Simulation summary

Formula; Case; Method; Remark; Result
Si-doped AlSb (F-43m, 2.7×10²⁰ cm⁻³, 1.56% of Sb sites substituted); non-SOC calculation, ordered array of charge-neutral dopants, undoped r2SCAN+rVV10 cell parameters; LAK on r2SCAN geometries; not checked against measurements; "distance of EF below the VB edge 0.113 eV; CBM position above EF 1.741 eV"
step Rh(acac)3* → Rh(acac)2* + acac* on the (111) face of rhodium precovered by 5.7 CO adsorbates per nm²; 1.57 nm² cell, acac: acetylacetonate; harmonic transition-state theory on optB88-vdW//rev-vdW-DF2; "the same calculation in rev-vdW-DF2 missed its lab check on clean surfaces' barriers; the saddle has no imaginary mode on a rigid slab; any barrier to entering the layer is left out; DFT didn't follow the whole path; may be too fast, as any rise to the separated fragments isn't counted"; common logarithm of the reaction probability per surface collision from the gas phase at 300 °C, layer blocking not included 0.0
hydroxylated rutile SnO2(110), with 4.7 terminal OH and 4.7 bridging OH per nm²; "reaction O-H* + O-ZnEt* → (O)2Zn* + C2H6 (later ligand exchange; following O-H* + ZnEt2 → O-ZnEt* + C2H6; the grafted Zn is bonded to one O and one OH of the surface), 1.29 nm² cell"; r2SCAN+rVV10; "this method missed its lab check on barriers; sensitive to the slab's thickness"; "energy barrier 0.75 eV; reverse activation barrier measured from the adsorbed final state 0.78 eV"
amorphous multicomponent oxide with In, Ga and Zn cations in a mole ratio of 1:4:1; O atom (bonded to 1 In and 2 Ga at 1.84 to 2.15 Å), undefected host, quenched structure no. 4; LAK on r2SCAN geometries; "such values missed their lab check; a learned potential made the glass"; C_Q(¹⁷O) 5.39 MHz
gas-phase ligand-exchange reaction GaH(C2H5)2 + AlH3 → GaH2(C2H5) + AlH2(C2H5); -; PW6B95-D3(BJ)//ωB97X-D3(BJ); not checked against measurements; ΔH of reaction at 298 K -9.3 kJ/mol
MnCl2 surface with (10-14) orientation; reaction Mn* + 2 Cl* + 2 PEt3(g) → Mn vacancy + MnCl2(PEt3)2(g) at a top Mn atom (originally bonded to 5 Cl), 1.58 nm² slab cell; rev-vdW-DF2//r2SCAN+rVV10; not checked against measurements; energy of the overall reaction per atom removed 0.03 eV
amorphous gallium-zinc oxide (5:1 Ga:Zn); "O atom (of a hydroxyl; neighbours Ga at 1.91 Å (which has 4 O), Ga at 1.94 Å (5 O); H at 0.970 Å; 0.97 Å from the defect) at interstitial H (charge +1; as a hydroxyl; nearest metals Ga at 2.4 Å, Ga at 2.5 Å, Ga at 2.9 Å, Ga at 3.0 Å and Ga at 3.0 Å), smeared by 1 eV, energy axis anchored to the peak position measured for ZnO"; r2SCAN with a full core hole; "such values missed their lab check; a learned potential made the glass"; "oxygen K-edge XAS onset (0.25 Mb cross-section threshold) 534.25 eV; spectral centroid Ec of the oxygen K-edge absorption in the range 528 to 548 eV 539.88 eV; X-ray absorption peak energy Ep (O K edge, 1st of 2 peaks) 536.4 eV; energy of the 2nd of 2 peaks in the O K-edge XANES 543.9 eV"
amorphous multicomponent oxide with In, Ga and Zn cations in a mole ratio of 5:1:6; "O atom (bonded to 2 In and 2 Zn; 2.30 Å from the defect) at an O vacancy with one H 2.5 Å away (charge -1; as H on metal; the missing O was bonded to 2 In and 2 Zn; the metals nearest to the vacant site are In at 1.6 Å, In at 1.9 Å, In at 2.5 Å, Zn at 2.5 Å and Zn at 2.8 Å)"; DFT-r2SCAN; "such values missed their lab check; a learned potential made the glass; it may ionize in a larger cell; metals trap two of the electrons, and in HSE06 such forms are almost never as stable as charge +1; includes a lasting rearrangement of the glass"; "C_Q(¹⁷O) 3.19 MHz; quadrupolar asymmetry 0.50"